DFT results

PBEsol run on Co3NiO6 (space group R3) (remark: doubtful: it includes the strain energy of another functional's geometry) finished: enthalpy of mixing ΔH_mix from the R-3c end members Ni2O3 and Co2O3 = 5.225 meV per atom